Calculated properties

Task: estimate the PET-OMAD-S (machine-learned potential) result for BiBa4As [Cmcm].
Answer: volume 39.7 Å³ per atom